compound	symmetry	method	result
monoclinic TbScTa2O8	C2	DFT (PBEsol)	minimum principal strain per unit electric field along the polar axis -1.5 pC/N; highest piezoelectric coupling k² for thickness-shear vibration 9.0 %; highest e31,f of a substrate-clamped film 1.43 C m⁻²; maximum piezoelectric energy-harvesting FOM (e31,f)²/(ε_0ε_r) 9.6 GPa
tetragonal Li2SrTiO4	I-42m	DFT (r2SCAN)	theoretical density 3.69 g/cc; energy above the lowest-energy combination of other phases 8 meV atom⁻¹; cohesive energy E_c 5.54 eV per atom